DFT results

1. pyrochlore Er$_{2}$Mn$_{2}$O$_{7}$(211) slab, terminated by half a layer of ErMn over 2 O: r²SCAN+U (remark: 4f levels left out) filled surface-state position with respect to the VB maximum 0.87 eV, tensile surface stress τ averaged over in-plane directions -0.5 N/m
2. PdSO$_{4}$ (palladium sulfate) [C2/c], (110)-oriented surface, terminated by half a layer of Pd over 2 O: DFT-r2SCAN filled surface-state position with respect to the VB maximum 0.11 eV, unoccupied surface-state position below the conduction band edge 0.46 eV, tensile surface stress τ averaged over in-plane directions -0.1 N/m
3. Ba$_{2}$AlSbO$_{6}$(111) slab [Fm$\bar{3}$m], terminated by half a layer of Al over BaO$_{3}$: DFT-r2SCAN filled surface-state position with respect to the VB maximum 0.51 eV, tensile surface stress τ averaged over in-plane directions -2.4 N/m
4. La$_{3}$MnGaS$_{7}$(10$\bar{1}$0) slab [P6$_{3}$], terminated by S over S and La: DFT-r2SCAN filled surface-state position with respect to the VB maximum 0.26 eV, tensile surface stress τ averaged over in-plane directions 1.1 N/m